DFT results

We ran PET-MAD-S 1.6 (machine-learned potential) on Al substituting for Si in YAu2Si2 (space group I4/mmm) (1 in 10) and found that its energy of substitution is -0.36 eV. When the (10-10) Pb3CdS2Se2 surface (space group R-3m, no. 166) (slab thickness = 3.6 Å) is calculated with r²SCAN, the electron affinity (EA) is 4.15 eV. When a neutral La-on-In antisite (11-fold site) in LaRuIn5 (space group P4/mmm) (28-atom cell) is calculated with GGA-PBEsol, the DOS within ~0.4 eV of E_F is 0.467 states/eV per atom. When the (100) CoCu5Al surface (space group I4mm, no. 107) (slab thickness = 6.5 Å) is calculated with r²SCAN, the DOS within ~0.2 eV of E_F is 0.440 states/eV per atom, the spin polarization near the Fermi level is -32.89 % and the maximum site-projected spin moment is 2.094 μ_B. We ran PET-MAD-S 1.6 (machine-learned potential) on the (11-20) surface of NaInSe2 (space group R-3m) (9.9 Å film) and found that its surface energy γ is 0.50 J m-2. When SrIrBN (space group P4/nmm, no. 129) is calculated with GGA-PBEsol (remark: without LO-TO splitting), the top zone-centre optical mode is 1231 1/cm. We ran r²SCAN on a substitutional I impurity at the Te site (I_Te) in ordered ScTe0.5Se0.5 (space group P63/mmc, no. 194) (on 1 of 8 sublattice sites) and found that its energy of substitution is 1.11 eV. When the (110) surface of Ta3Ag2 (space group I4/mmm) (9.5 Å film) is calculated with r²SCAN, the E_vac − E_F is 4.63 eV. We ran LDA on the (100) ScNbSi surface (space group P4/nmm, no. 129) (slab thickness = 9.6 Å) and found that its E_vac − E_F is 3.92 eV. When a substitutional Cd impurity at the Al site (Cd_Al) in ZrCu4Al (space group F-43m, no. 216) (doped with 12.5% cadmium) is calculated with r2SCAN+SOC, the DOS within ~0.4 eV of E_F is 0.493 states/eV per atom. We ran HSE on the (11-20) VGaO2 surface (space group R-3m, no. 166) (slab thickness = 8.3 Å) and found that its E_vac − E_F is 3.83 eV. When ordered Si0.5Ge0.125Sn0.375 (space group Cm, no. 8) is calculated with r²SCAN, the length of lattice vector a is 7.188 Å, the lattice constant b is 4.152 Å, the unit-cell parameter c is 13.76 Å, the theoretical density is 4.377 g cm⁻³, the average nearest-neighbor distance is 2.475 Å and the mean separation ⟨d⟩ between germanium and its 4 closest neighbors is 2.601 Å. When a neutral Sn vacancy (site 3 of 4) in ZrSn4S2Se8 (space group P3m1) (45-atom cell, from the pure elements) is calculated with LAK (remark: doubtful: it includes the strain energy of another functional's geometry), the formation energy E_f is 5.67 eV. We ran optPBE-vdW on ordered In0.25Al0.75P0.75Sb0.25 (space group R3m, no. 160) (remark: doubtful: it includes the strain energy of another functional's geometry) and found that its E_form is -0.41 eV per atom. When the (110) Ca5Mg surface (space group P4/mmm, no. 123) (slab thickness = 5.6 Å) is calculated with r²SCAN, the computed bandgap is 0.00 eV. We ran BLYP on Na substituting for Cd in CdIn2O4 (space group I41/amd) (1 in 4) and found that its total spin magnetic moment of the cell is 1 μ_B and its maximum site-projected spin moment is 0.110 μ_B.